LaPd2Si [R-3m, rhombohedral] | MS2 | E_f: -0.76 eV/atom